crystal  symmetry  system  functional  remark  core-level Cu 2p binding-energy shift (relative to Cu on Hf's site at charge -3) [eV]
monoclinic HfO2  P21/c  Sc on Hf's site next to interstitial Cu, charge 0, atom: Cu with 5 O at 2.00 to 2.25 Å, 1 Sc at 2.44 Å and 2 Hf at 2.65 to 2.82 Å, part of the defect  PBEsol ΔSCF on r2SCAN geometries  such values missed their lab check, which had only other elements  2.40